Calculated properties

1. Ti4AgAl3 (I4/mmm, tetragonal): HSE06 bulk modulus B0 122 GPa
2. Ca2Pd2CoNiP4 (C222): PBEsol bulk modulus B0 128 GPa
3. RbAgF2 (R-3m, rhombohedral): PBEsol bulk modulus B0 18 GPa
4. KBa2TlI6 (R3): PET-MAD-S 1.6 (machine-learned potential) bulk modulus B0 12 GPa
5. Cd2HgSTe2 (I-4m2): PBEsol bulk modulus B0 47 GPa
6. GdTi2Mn3 (P4/mmm, tetragonal): PBEsol (remark: not the ground state) bulk modulus B0 120 GPa
7. RbLiTlSb (R3m, rhombohedral): PBEsol bulk modulus B0 18 GPa
8. Co2VSi2 (I4/mmm): HSE06 bulk modulus B0 213 GPa
9. HfWO4 (I4_1md, tetragonal): MACE-MPA-0 (machine-learned potential) bulk modulus B0 207 GPa
10. cubic CsVF3: SevenNet-l3i5 (machine-learned potential) bulk modulus B0 76 GPa
11. Hf2FeZn3 (R-3m, rhombohedral): MACE-MPA-0 (machine-learned potential) bulk modulus B0 114 GPa
12. Pt3Ni3Ge2Si (P-62m, hexagonal): PBEsol bulk modulus B0 213 GPa